At the DFT-r2SCAN level, CuGa2Si2 (P-4m2) shows a crystal density of 4.72 g cm⁻³, a decomposition energy ΔEd (compound minus competing phases) of 212 meV atom⁻¹, an E_coh of 3.63 eV/atom and a DOS at EF of 0.29 per eV per atom. At the r²SCAN+U+rVV10 level, AgFe(SeO3)2 (R-3) shows a calculated minimum direct energy gap of 2.03 eV. At the r²SCANh level, Fe4Mo3O14 (I-42m) shows a cell volume per atom of 11 Å^3/atom. At the DFT-HSE06 level, ScTh2PN2S (R3m) shows a calculated band-gap energy of 1.9 eV. According to DFT-r2SCAN, ScAl(BO3)2 (R-3) has a crystal density of 3.53 g cm⁻³, a decomposition energy ΔEd (compound minus competing phases) of 2 meV atom⁻¹ and an E_coh of 6.82 eV/atom. According to DFT-HSE06, TcAs4 (C2/c) has a net magnetization of 0.0 Bohr magnetons per atom. At the DFT-r2SCAN level, CaMo4Au2 (Cmmm) shows a crystal density of 10.75 g cm⁻³, a decomposition energy ΔEd (compound minus competing phases) of 66 meV atom⁻¹, an E_coh of 4.75 eV/atom and a DOS at EF of 0.49 per eV per atom. According to PBEsol+DMFT at 600 K with J = 0.92 eV and a fixed double counting, paramagnetic, Ti4Mn6AlGe (P-3m1) (j: 0.92, double counting: fixed, bands: pbesol, kelvin: 600) has a paramagnetic DMFT band gap of 0.0 eV, a m*/m_DFT from DMFT of 1.83, a Sommerfeld parameter γ per f.u. in dynamical mean-field theory (DMFT) of 43.4 mJ/(mol K²), a maximum persistent local magnetic moment along one axis in the paramagnetic state (DMFT) of 0.77 μ_B and a maximum root-mean-square z component of the instantaneous local moment in DMFT of 2.24 μ_B.